| formula | symmetry | case | theory | remark | result |
|---|---|---|---|---|---|
| HfO₂ (polar orthorhombic, No. 29) doped with Ca and Nb on 3.12% and 6.25% of the cation sites respectively | - | zero pressure, single Hf₂₉Nb₂CaO₆₄ SQS realization, lowest switching path found with all atoms free to move independently, 32 f.u. | HSE06 on r2SCAN+rVV10 geometries | not checked against measurements | activation barrier for ferroelectric switching 65.8 meV per formula unit |
| Rh(acac)3 adsorbed on Rh(211) precovered with 0.6 CH3 per nm² | - | 1.78 nm² cell, acac: acetylacetonate | RPBE//rev-vdW-DF2 | the same calculation in rev-vdW-DF2 missed its lab check on clean surfaces | ΔE_ads (negative for stable adsorption) 0.08 eV; change in adsorbate binding energy from the clean surface (positive = weakened, negative = strengthened) 0.06 eV |
| amorphous In-Ga oxide (In:Ga = 1:2) | - | O atom (bonded to 3 Ga; 2.19 Å from the defect) at an O vacancy (charge +2; the missing O was bonded to 3 Ga; nearest metals Ga at 1.9 Å, Ga at 2.1 Å, Ga at 2.4 Å, Ga at 3.1 Å and In at 3.3 Å) | LAK on r2SCAN geometries | such values missed their lab check; a learned potential made the glass | C_Q(¹⁷O) 5.68 MHz |
| amorphous phase of In-Ga-Zn-O with 1:1:2 cation stoichiometry | - | O atom (neighbours Zn at 1.87 Å (which has 4 O), Zn at 1.90 Å (4 O), In at 2.09 Å (5 O)), quenched sample no. 8, free of defects, convolved with a 1 eV broadening function, energies calibrated on the observed peak of ZnO | LAK with a full core hole on r2SCAN geometries | such values missed their lab check; a learned potential made the glass | photon energy at which the O K-edge absorption cross section first reaches 0.25 Mb 531.67 eV; centre of gravity of the oxygen K-edge X-ray absorption spectrum over 528–548 eV 538.27 eV; photon energy of the 1st of 5 absorption maxima at the oxygen K edge 533.1 eV; energy position of oxygen K-edge XANES peak 2 of 5 536.7 eV; O K-edge XAS peak energy E_peak (3rd of 5) 538.5 eV; position of the 4th of 5 absorption peaks at the O K edge 541.7 eV |
| amorphous indium-zinc oxide (2:1 In:Zn) | - | In atom (bonded to 6 O at 2.09 to 2.37 Å), non-defective cell, melt-quench realization 3 | LAK on r2SCAN geometries | such values missed their lab check, which had only other elements; a learned potential made the glass | ¹¹⁵In NQCC (C_Q) -224 MHz |
| single Sn atom adsorbed on bare Si(100) in the p(2×2) asymmetric-dimer reconstruction | - | - | HSE06//r2SCAN+rVV10 | the same calculation in r2SCAN+rVV10 missed its lab check on barriers; probably depends on the cell's size; assumes that the spin changes freely along the path | surface migration energy by the hopping mechanism, second easiest direction 0.500 eV |
| aqueous conversion of [Ru(HO2)3(H2O)3]⁺ (distorted octahedral, singlet, ligand bound by 3 O, protonated at O ×3) to [Ru(HO2)3(H2O)2]⁺ (trigonal bipyramidal, singlet, ligand bound by 3 O, protonated at O ×3) | - | balanced by liquid water; ligand, in any protonation state: peroxide | r2SCAN-D4/SMD//B3LYP-D4 with no outer waters | not checked against measurements; a structure keeps a stray imaginary mode | standard free energy change ΔG° at 25 °C 4.4 kJ mol⁻¹ |
| amorphous phase of In-Ga-Zn-O with 3:1:1 cation stoichiometry | - | Zn atom (bonded to 4 O; 2.37 Å from the defect) at interstitial H (charge +1; as a hydroxyl; nearest metals Zn at 2.4 Å, Zn at 2.4 Å, In at 2.7 Å, In at 2.9 Å and Ga at 3.0 Å) | HSE06 on r2SCAN geometries | such values missed their lab check; a learned potential made the glass | ⁶⁷Zn quadrupole coupling C_Q (eQV_zz/h) 7.2 MHz |
| wurtzite ZnO | P63mc | Tc on Zn's site, net spin 2 μB at charge +3 and 1 μB at charge +2 | r2SCAN | the spin is unsure; from an extrapolated curve; such barriers missed their lab check, and real ones can be far lower | classical electron-capture energy barrier from the crossing of the configuration-coordinate curves, initial charge +3 0.00 eV; Marcus activation energy for electron capture by the defect in charge state +3 0.00 eV; Eb (Marcus), hole capture, q = +2 0.00 eV |
| amorphous phase of In-Ga-Zn-O with 1:3:6 cation stoichiometry | - | Ga atom (neighbours O at 1.86, 1.87 and 1.91 Å; nearest metal Zn at 3.03 Å; 2.13 Å from the defect) with the most spin in its sphere at an O vacancy holding one H (charge 0; as H on metal; the missing O was bonded to 1 In, 1 Ga and 1 Zn; nearest metals Ga at 2.1 Å, Zn at 2.2 Å, In at 2.2 Å, Zn at 3.3 Å and Zn at 3.5 Å) | LAK on r2SCAN geometries | a learned potential made the glass; it may ionize in a larger cell; this form is never the stable one in HSE06 | spin-up minus spin-down s-electron count in the atomic PAW sphere 0.197 electrons; l = 1 projected spin population in the atom's PAW augmentation sphere 0.128 electrons; atomic d spin population ρd within the PAW radius -0.005 electrons |
| amorphous phase of In-Ga-Zn-O with 1:1:4 cation stoichiometry | - | Zn atom (bonded to 4 O; 3.98 Å from the defect) at an O vacancy holding one H (charge +1; as H on metal; the missing O was bonded to 1 In and 2 Zn; nearest metals Zn at 1.7 Å, Zn at 1.7 Å, Zn at 2.8 Å, In at 3.0 Å and In at 3.3 Å) | HSE06 on r2SCAN geometries | such values missed their lab check; a learned potential made the glass; includes a lasting rearrangement of the glass | ⁶⁷Zn quadrupole coupling C_Q (eQV_zz/h) 24.0 MHz |
| K atom dissolved interstitially in amorphous HfSiO₄ | - | q = +1, ensemble mean over amorphous models, lowest-energy site in each | r2SCAN | a learned potential made the glass | Bader effective charge of K, positive for electron loss 0.91 e; total spin magnetic moment 0.0 μB |
| fluorinated alpha-Al₂O₃(0001), 10.2 F/nm² | - | ligand transfer F* + BCl3 → Cl* + BFCl2, which hands Cl to a top Al atom (originally bonded to 2 O and 2 F), 1.37 nm² supercell | RPBE//r2SCAN+rVV10 | r2SCAN+rVV10 missed its lab check on barriers; a lower path may exist; the starting site has a lower form | barrier height measured from the adsorbed state 0.05 eV; ΔETS (relative to the separated reactants) 0.53 eV; barrier for the reverse step, starting from the adsorbed products 0.33 eV |
| clean RuAl(110) slab | - | C atom (bonded to H, 2 C and Ru; C-C 1.42 to 1.43 Å, C-Ru 2.30 Å; one of 5 alike) of intact adsorbed RuCp2, at a coverage of 1.00/nm² | r2SCAN ΔSCF on r2SCAN+rVV10 geometries | its lab check passed, but had no case like this; partly dissociated, with a bond stretched by over 18%; at best metastable, as a reacted form is lower | C 1s BE (vs. EF, one-point calibration to experiment) 284.64 eV |
| SiO2 on the polar faces of 4H-SiC (model 4) | - | C atom (bonded to 1 C at 1.61 Å and 3 Si at 1.89 to 1.94 Å; 1.3 Å from the defect's centre; 1.2 Å into the 4H-SiC from the interface at the Si face (0001) of 4H-SiC) at a regular C-C bond with added 2 H (charge 0; 0.6 Å into the 4H-SiC from the interface at the Si face (0001) of 4H-SiC) in a stack | HSE06 ΔSCF | atoms' shifts narrowly missed their lab check; one small model of the interface; the named bond stays whole, and another breaks | XPS binding-energy shift of C 1s from the same atom's defect-free value -0.03 eV |
| α-cristobalite SiO2(101) with 4.9 single silanols per nm² | - | reaction CoCp(CO)2 → Co(C5H5)(CO)* + CO (neutral ligand's displacement), 1.63 nm² cell | transition-state theory on rev-vdW-DF2//r2SCAN+rVV10 | not checked against measurements; the products lie above the transition state | log10 k (s⁻¹) for barrier crossing from the adsorbed state, 300 °C -2.8; log10 k (s⁻¹) for barrier crossing from the adsorbed state, 400 °C -0.3 |
| a Ge dangling bond (backed by two Ge and one O) near the interface of GeO2 on Ge(001) | - | 0.9 Å into the Ge from interface 1, total charge 0, reaction: Ge• + NH3 → Ge-NH2 + H | LC-ωPBE | one path at one site in one model; the dangling bond's spin starts on another atom; the bonds that change differ from those named; the released atom ends up bonded, not free; not checked against measurements | Ea (forward) 1.84 eV; barrier height for the reverse reaction 0.63 eV; reaction energy, ΔE 1.22 eV |
| gas-phase dissociative electron attachment e⁻ + GaMe2(nBu) → GaMe2⁻ + nBu | - | - | CCSD(T)//ωB97X-D3(BJ) | not checked against measurements | thermochemical onset at 0 K 2.09 eV |
| tetragonal GeO₂ | - | arsenic-hydrogen pair (As(Ge)–Hᵢ), charge +1, spin 1/2, about C1 symmetry, nucleus: O with 2 Ge at 1.87 to 1.92 Å and 1 As at 1.95 Å, 1.95 Å from the atom with the most spin | r2SCAN on HSE06 geometries | this charge is never the stable one | quadrupolar coupling constant χ of oxygen-17 8.57 MHz; integrated spin magnetization in the atom's Voronoi volume 0.116 electrons |
| 4H-SiC | P63mc | B on Si's site next to P on Si's site, 4H polytype, charge 0, Cs symmetry, local vibrational mode: the 2nd highest of 3 found about its light atoms, in a phonon gap | PBEsol at r2SCAN's lattice | its lab check passed, but had no case like this; the defect has a further local mode, which wasn't calculated | harmonic wavenumber ν̃ 713 cm-1 |
| a 5-atom Ni cluster on monolayer MoTe2 | - | lowest form found, unreacted with the surface | rev-vdW-DF2 | the same calculation in r2SCAN+rVV10 missed its lab check; an atom lies within the surface; rests on an intact structure that is metastable against reacting with the surface | excess energy per atom relative to the bulk metal 1.51 eV |
| reaction Al(CH₃)Br* → AlBr* + CH₃* on Al-terminated D0₂₃-ZrAl₃(110) | - | - | r2SCAN+rVV10//rev-vdW-DF2 | this method puts whole depositions too far uphill | energy of reaction with all species adsorbed separately 0.41 eV |
| Pt | Fm3̄m, cubic | freestanding 1.13-nm-thick (111)-oriented thin film, 5 atomic layers thick, top surface covered by an ordered nitrogen overlayer at 7.5 atoms nm⁻², T = 300 K, current ∥ [101̄] | PBEsol | not checked against measurements; the adsorbed layer is unstable against desorbing as molecules | ballistic conductance per unit width G/W 18.4 G₀/nm; Sharvin conductance per unit cross section GSh/A 1.26 ×10¹⁵ S/m²; (G_bal/A)/(G_bal/A)_bulk 0.589; (σ/τ)/(σ/τ)_bulk at equal constant τ 0.383; ballistic conductance normalised by that of the bare film for the same transport direction 0.647 |
| amorphous indium-gallium oxide (1:5 In:Ga) | - | O atom (bonded to 3 Ga; 2.04 Å from the defect) at an O vacancy with two H 4.0 and 5.8 Å away (charge +2; as one H on metal and a hydroxyl; the missing O was bonded to 3 Ga; the metals nearest to the vacant site are Ga at 2.1 Å, Ga at 2.2 Å, Ga at 2.6 Å, Ga at 2.8 Å and Ga at 3.0 Å) | r2SCAN | such values missed their lab check; a learned potential made the glass; includes a lasting rearrangement of the glass | C_Q(¹⁷O) 4.88 MHz; quadrupole asymmetry parameter η 0.08 |